DFT results

Task: estimate the DFT (LDA) result for the (110) facet of CoNiAs [F-43m] (7.6 Å thick film).
Answer: density of states within about 0.2 eV of the Fermi level 0.888 states/eV per atom

Q: What does DFT (PBEsol) give for the (10-10) surface of kotulskite (PdTe) [P63/mmc] (7.2 Å film)?
A: The density of states within about 0.2 eV of the Fermi level is 0.543 states/eV per atom.

Q: What does hybrid DFT (HSE06) give for Sc5CoGa4 [P4/mmm]?
A: The density of states within about 0.2 eV of the Fermi level is 0.283 states/eV per atom, the spin polarisation near the Fermi level is 25.43 % and the largest spin moment on one atom is 1.727 μB.

Task: estimate the DFT (PBEsol) result for a (110) film of Ru2CoCuAl4 (about 8 Å thick, with Ag for the outermost Al).
Answer: density of states within about 0.2 eV of the Fermi level 0.870 states/eV per atom, spin polarisation near the Fermi level -23.58 % and largest spin moment on one atom 1.349 μB

Task: estimate the DFT (r2SCAN) result for the (110) facet of Fe2PtPdNi2 [P4/mmm] (7.4 Å thick film).
Answer: density of states within about 0.2 eV of the Fermi level 0.942 states/eV per atom, spin polarisation near the Fermi level -60.63 % and largest spin moment on one atom 3.351 μB

Q: What does vdW-DF3-opt2 give for the (100) facet of ScCoBN [P4/nmm] (4.9 Å thick film)?
A: The density of states within about 0.2 eV of the Fermi level is 0.712 states/eV per atom.

Task: estimate the DFT (r2SCAN) result for EuIr2Si2 [I4/mmm].
Answer: density of states within about 0.2 eV of the Fermi level 0.590 states/eV per atom, spin polarisation near the Fermi level 51.34 % and largest spin moment on one atom 6.371 μB

Task: estimate the r2SCAN+SOC result for the (110) facet of ScBiSe [P4/nmm] (5.4 Å thick film) (remark: doubtful).
Answer: density of states within about 0.2 eV of the Fermi level 0.631 states/eV per atom

Q: What does AM05 give for a slab model of the (110) surface of Ti3Fe2Pd (thickness t ≈ 8 Å (ordered-cell indices))?
A: The density of states within about 0.2 eV of the Fermi level is 0.801 states/eV per atom.

Q: What does DFT (r2SCAN) give for the (11-20) facet of AuAg4In [P3m1] (5.9 Å thick film) (remark: doubtful)?
A: The density of states within about 0.2 eV of the Fermi level is 0.299 states/eV per atom.

Q: What does DFT (PBEsol) give for the (110) facet of MgTi2Mo [P4/mmm] (4.5 Å thick film)?
A: The density of states within about 0.2 eV of the Fermi level is 1.149 states/eV per atom.

Q: What does DFT (PBEsol) give for Ba2CuZn [P63/mmc]?
A: The density of states within about 0.2 eV of the Fermi level is 0.833 states/eV per atom, the shear modulus (Hill average) is 6.57 GPa, the Young's modulus (Hill average) is 17.35 GPa, the elastic constant C11 is 35.35 GPa, the elastic constant C12 is 19.98 GPa and the elastic constant C13 is 7.93 GPa.